Simulation summary

compound	case	theory	remark	energy relative to the rutile phase [meV per formula unit]
α-PbO2-type TiO2 with 1 V for Ti and 1 N for O in 8 formula units	lowest arrangement found, stress-free	r²SCAN+rVV10	this method missed its lab check; these methods wrongly put other TiO2 phases below rutile; the α-PbO2-type cell's phonons weren't tested	-17.7
α-PbO2-type TiO2 with 4 Al for Ti and 2 O vacancies in 12 formula units	one quasi-random cell, stress-free	LDA	the same calculation in r2SCAN+rVV10 missed its lab check; the α-PbO2-type cell is partly reconstructed; these methods wrongly put other TiO2 phases below rutile; the α-PbO2-type cell's phonons weren't tested	-14.9
Al-doped anatase TiO2 with 2 Al substituting for Ti and 1 oxygen vacancy per 8 formula units	lowest arrangement found, stress-free	PBEsol	the same calculation in r2SCAN+rVV10 missed its lab check; a lower form of the rutile cell exists; the anatase cell is partly reconstructed; a lower form of the anatase cell exists; these methods wrongly put other TiO2 phases below rutile	-65.5
α-PbO2-type TiO2 with 1 Ba for Ti and 2 Ta for Ti in 8 formula units	lowest arrangement found, stress-free	r²SCAN+rVV10	this method missed its lab check; the rutile cell is probably only metastable; the rutile cell is partly reconstructed; the α-PbO2-type cell is partly reconstructed; these methods wrongly put other TiO2 phases below rutile; the α-PbO2-type cell's phonons weren't tested	-128.0